MgPtRhSc [F4̄3m]
functional: DFT-LDA
ΔHf: -1.0 eV atom⁻¹